compound & space group & functional & remark & alloy formation enthalpy from the Fm-3m parent compounds BaO and CaO [meV atom⁻¹] \\
\hline
BaCa3O4 & Pm-3m, cubic & PBEsol+D3(BJ) & doubtful: it includes the strain energy of another functional's geometry & 191.0 \\
Ba3CaO4 & Pm-3m & PET-OMAD-S (machine-learned potential) & doubtful: the cell and its end members may not have kept one structure & 126.9 \\